crystal  case  method  remark  indium-115 quadrupolar coupling C_Q [MHz]  electric-field-gradient (EFG) asymmetry η
low-density a-InGaZnO4 (ρ = 5.53 g/cm³)  In atom (with a share of the trapped electrons; neighbours O at 2.09, 2.15, 2.22 and 2.28 Å; nearest metal In at 2.68 Å; 4.54 Å from the defect) at an O vacancy holding one H (charge -1; as H on metal; the missing O was bonded to 1 In, 1 Ga and 1 Zn; nearest metals Ga at 1.8 Å, Zn at 1.9 Å, In at 2.6 Å, Ga at 2.8 Å and Ga at 3.4 Å)  HSE06 on r2SCAN geometries  such values missed their lab check, which had only other elements; a learned potential made the glass; metals trap two of the electrons, and in HSE06 such forms are almost never as stable as charge +1  -254  0.58
amorphous indium-zinc oxide (5:1 In:Zn)  In atom (bonded to 5 O; 3.08 Å from the defect) at interstitial H (charge -1; as H on metal; nearest metals In at 1.9 Å, In at 1.9 Å, Zn at 2.8 Å, Zn at 2.9 Å and In at 3.1 Å)  r²SCAN  such values missed their lab check, which had only other elements; a learned potential made the glass; usually not the lowest form at this charge; includes a lasting rearrangement of the glass  194  0.56